When silver copper chloride (Ag3CuCl4) [No. 121] ((100)-plane biaxial strain: +3.6%, cell clamped out of plane) is calculated with GFN1-xTB (tight binding), the lowest zone-center optical phonon frequency (negative if imaginary) is 54.80 cm^-1.
We ran PBEsol on the Mg-Ru-Ga compound Mg2RuGa3 [No. 166] ((0001)-plane biaxial strain: -2%) and found that its lowest zone-center optical phonon frequency (negative if imaginary) is 50.82 cm^-1.
We ran SevenNet-l3i5 (machine-learned potential) on HfVF6 [Fm-3m] and found that its lowest zone-center optical phonon frequency (negative if imaginary) is 15.63 cm^-1.
We ran EAM (force field) on the Mo-Pd compound MoPd2 [No. 71] and found that its lowest zone-center optical phonon frequency (negative if imaginary) is 87.43 cm^-1.
When the Fe-Ni-Ga compound Fe5NiGa2 [No. 139] is calculated with PBEsol, the lowest zone-center optical phonon frequency (negative if imaginary) is 101.9 cm^-1.
When Zr5Cd [P4/mmm] is calculated with PBEsol, the lowest zone-center optical phonon frequency (negative if imaginary) is 58.07 cm^-1, the phonon-limited in-plane resistivity ρ_ab at 300 K is 50.52 uOhm cm, the c-axis electron-phonon resistivity at 300 K is 85.99 uOhm cm, the electron-phonon coupling constant λ is 0.786 and the conduction-electron mean free path at 300 K is 2.355 nm.
We ran SevenNet-l3i5 (machine-learned potential) on the Zr-Pd-Zn compound Zr4PdZn [No. 65] and found that its lowest zone-center optical phonon frequency (negative if imaginary) is 62.48 cm^-1.
When solid hydrogen peroxide (HO) [No. 92] is calculated with LDA, the lowest zone-center optical phonon frequency (negative if imaginary) is 128.0 cm^-1.
We ran PET-OMat-S (machine-learned potential) on titanium niobium tungsten nitride (Ti2NbW3N6) [No. 146] and found that its lowest zone-center optical phonon frequency (negative if imaginary) is 125.3 cm^-1.
We ran Tersoff (force field) on SiGe [P3m1] (+1.5% biaxial strain in the (0001) plane) and found that its lowest zone-center optical phonon frequency (negative if imaginary) is 69.73 cm^-1.
When Ba4P2O [No. 64] ((001)-plane biaxial strain: +1%) is calculated with r2SCAN, the lowest zone-center optical phonon frequency (negative if imaginary) is -42.78 cm^-1.
We ran PBEsol on sodium lanthanum yttrium selenide (Na2LaYSe4) [No. 10] and found that its lowest zone-center optical phonon frequency (negative if imaginary) is 59.24 cm^-1, its mean high-frequency relative permittivity is 6.143 and its mean long-wavelength refractive index is 2.479.